CsMgFeP2 (P21/c); r2SCAN+rVV10; calculated minimum vertical gap between the valence and conduction bands: 0.71 eV
Cs₂CdHfO₄ (No. 10); HSE; calculated minimum vertical gap between the valence and conduction bands: 4.06 eV
RbAuTe₂ (No. 127); HSE; calculated minimum vertical gap between the valence and conduction bands: 1.70 eV
barium iodide (BaI₂) (No. 129); HSE; calculated minimum vertical gap between the valence and conduction bands: 3.75 eV
Tl2TiOBr4 (P4mm); HSE; calculated minimum vertical gap between the valence and conduction bands: 2.74 eV
K₃Er₂Sb₃ (No. 63); HSE (remark: 4f levels left out); calculated minimum vertical gap between the valence and conduction bands: 1.17 eV
BaMn₂O₈ (No. 70); r2SCAN+U; calculated minimum vertical gap between the valence and conduction bands: 2.18 eV
MnCrVO₄ (No. 74); r2SCAN+U; calculated minimum vertical gap between the valence and conduction bands: 1.38 eV
NaTmF₄ (No. 63); HSE (remark: 4f levels left out); calculated minimum vertical gap between the valence and conduction bands: 9.40 eV
Cu4Fe5O9 (Pm); r2SCAN+U; calculated minimum vertical gap between the valence and conduction bands: 0.96 eV
CuZn2GaS4 (I-4); HSE; calculated minimum vertical gap between the valence and conduction bands: 2.52 eV
LiVF₆ (No. 148); r2SCAN+U; calculated minimum vertical gap between the valence and conduction bands: 3.65 eV
lanthanum yttrium oxide (LaYO₃) (No. 11); HSE; calculated minimum vertical gap between the valence and conduction bands: 5.61 eV
Li₂SiP₂ (No. 9); HSE; calculated minimum vertical gap between the valence and conduction bands: 2.37 eV; calculated density: 2.02 g/cm3
LuHf₂TaO₈ (No. 1); r²SCAN; calculated minimum vertical gap between the valence and conduction bands: 4.18 eV
RbLa3Au2O6 (R-3m); HSE; calculated minimum vertical gap between the valence and conduction bands: 3.98 eV; calculated density: 7.05 g/cm3; decomposition energy (negative if stable): 51 meV per atom